Computed values

With HSE06+D3, we obtain for cubic GaCr<sub>2</sub>Sc (Fm-3m) an atomic volume of 15.8 Å³/atom.